| formula | symmetry | functional | ΔH$_f$ [eV atom⁻¹] |
|---|---|---|---|
| GaCuPdCa | #160 | r²SCAN+SOC | -0.5 |